Simulation summary

PBEsol+SOC predicts that NpOSe [P4/nmm] (remark: doubtful) has a DOS within ~0.2 eV of E_F of 1.490 states/eV per atom. MGGAC gives rhombohedral Bi (ε_[11-20] = -1.5%, uniaxial) (remark: doubtful: the k-mesh, or the interpolation on it, may be too coarse) a DOS within ~0.2 eV of E_F of 0.059 states/eV per atom. LDA (VWN) predicts that delta-Al3Ni2 [P-3m1] has a DOS within ~0.2 eV of E_F of 0.259 states/eV per atom. r2SCAN predicts that W2CrMn [Fm-3m] has a DOS within ~0.2 eV of E_F of 0.702 states/eV per atom, a mean Fermi speed of 3.573 10⁵ m/s, a C12 of 209.7 GPa and a C44 of 126.5 GPa. r2SCAN+rVV10 gives Al4N3P [R3m] a DOS within ~0.2 eV of E_F of 0.090 states/eV per atom. HSE06 predicts that CrCo2 [Cmcm] (-1% biaxial strain in the (001) plane) has a DOS within ~0.2 eV of E_F of 0.599 states/eV per atom, an E(ε) − E(0) of 3.993 meV atom⁻¹ and a mean in-plane normal stress in the tension-positive convention of -6.764 GPa. optB86b-vdW+SOC predicts that ZrVSi [P-62m] has a DOS within ~0.2 eV of E_F of 1.016 states/eV per atom, a maximum site-projected spin moment of 0.597 μ_B and a largest single-atom μ_orb (magnitude) of 0.054 μ_B. PBEsol gives Y4CoCuS2 [Amm2] (+3% biaxial (001) strain at constant perpendicular cell length) a DOS within ~0.2 eV of E_F of 0.636 states/eV per atom, an E(ε) − E(0) of 22.91 meV atom⁻¹ and a mean in-plane normal stress in the tension-positive convention of 5.736 GPa. r2SCAN gives HfNi3Si4 [Pm] (-4.5% biaxial (010) strain at constant perpendicular cell length) a DOS within ~0.2 eV of E_F of 0.369 states/eV per atom, an E(ε) − E(0) of 76.61 meV atom⁻¹ and a mean in-plane normal stress in the tension-positive convention of -22.13 GPa. rev-vdW-DF2 predicts that Ba4O3 [R-3m] (P = 4 GPa) has a DOS within ~0.2 eV of E_F of 0.368 states/eV per atom. PBEsol predicts that orthorhombic Ti3Sn has a DOS within ~0.2 eV of E_F of 0.953 states/eV per atom. optPBE-vdW predicts that Sr4Se3 [R-3m] has a DOS within ~0.2 eV of E_F of 0.211 states/eV per atom. MGGAC gives CrCo3Te4 [P-43m] a DOS within ~0.2 eV of E_F of 0.560 states/eV per atom, a spin polarisation near the Fermi level of 47.03 % and a maximum site-projected spin moment of 2.609 μ_B. PBEsol gives PbSiGe2 [Amm2] (+1.6% uniaxial deformation along [100], cell otherwise fixed) a DOS within ~0.2 eV of E_F of 0.089 states/eV per atom, an E(ε) − E(0) of 1.828 meV atom⁻¹ and a uniaxial stress (+ tensile, − compressive) of 1.537 GPa. WC gives Pt2Co3Rh [Pmm2] a DOS within ~0.2 eV of E_F of 1.237 states/eV per atom, a spin polarisation near the Fermi level of -40.80 % and a maximum site-projected spin moment of 1.896 μ_B. BLYP predicts that ordered Ta0.5Nb0.5Pd3 [P-6m2] has a DOS within ~0.2 eV of E_F of 0.521 states/eV per atom. r2SCAN-L predicts that W3Si2 [P4/mbm] has a DOS within ~0.2 eV of E_F of 0.490 states/eV per atom. mBEEF gives TiB [Pnma] ((010)-plane biaxial strain: +1.2%) a DOS within ~0.2 eV of E_F of 0.480 states/eV per atom. r2SCAN+rVV10 gives PtSe2 [P63/mmc] a DOS within ~0.2 eV of E_F of 0.541 states/eV per atom and an energy difference ΔE with respect to the P21/c phase of 334.1 meV atom⁻¹. vdW-DF-C09 predicts that Ti3MoAl2 [P-3m1] (ε_[0001] = +0.75%, uniaxial) (remark: doubtful: the average over energy may be far from the value at the Fermi level itself, and can even change the other way) has a DOS within ~0.2 eV of E_F of 0.460 states/eV per atom. optB88-vdW gives CaLaNi2Si4 [Amm2] a DOS within ~0.2 eV of E_F of 0.431 states/eV per atom. r2SCAN+rVV10 predicts that FeCo3Ni [P21/m] (on the lattice of FeCo3Pt) has a DOS within ~0.2 eV of E_F of 0.817 states/eV per atom, a spin polarisation near the Fermi level of -71.23 % and a maximum site-projected spin moment of 3.111 μ_B. LDA gives Zr4C2NO [R-3m] a DOS within ~0.2 eV of E_F of 0.340 states/eV per atom. AM05 predicts that ScPt6Bi [P4/mmm] has a DOS within ~0.2 eV of E_F of 0.465 states/eV per atom.